optB88-vdW//rev-vdW-DF2 gives the reaction Ru(PhEt)(chd)* → Ru(cyclo[CH2CHCHCHCHCH])(PhEt)* + H* on Ru(0001) precovered with 0.6 PhEt per nm² (1.59 nm² cell, PhEt: ethylbenzene, chd: 1,3-cyclohexadiene) (remark: the same calculation in rev-vdW-DF2 missed its lab check on clean surfaces' barriers; any barrier to entering the layer is left out) a TS energy vs. gas-phase reactant of -0.72 eV.